compound  case  method  remark  molecular adsorption energy (negative if bound) [eV]
amorphous HfO$_{2}$ with 6.7 OH/nm²  (cyclopentadienyl)tris(dimethylamido)hafnium adsorbed on a full inhibitor layer of CF3COOH (bound by CF3COOH + OH* → C2O2F3* + H2O; 4.2 per nm²), less one molecule per cell,, slab cell with a surface area of 1.19 nm²  ωB97M-V//r2SCAN+rVV10  not checked against measurements; one patch of a glass that a learned potential made  -1.02